compound; case; functional; remark; ratio of the interatomic potential to the unscreened nuclear Coulomb repulsion at 0.3 Å; ratio of the interatomic potential to the unscreened nuclear Coulomb repulsion at 0.35 Å; ratio of the interatomic potential to the unscreened nuclear Coulomb repulsion at 0.4 Å; ratio of the interatomic potential to the unscreened nuclear Coulomb repulsion at 0.45 Å; ratio of the interatomic potential to the unscreened nuclear Coulomb repulsion at 0.5 Å; ratio of the interatomic potential to the unscreened nuclear Coulomb repulsion at 0.6 Å
an isolated pair of neutral K and W atoms; lowest electronic state found, the interaction energy over the bare nuclei's repulsion; scalar-relativistic r²SCAN; not checked against measurements; 0.120; 0.0933; 0.0734; 0.0579; 0.0461; 0.0306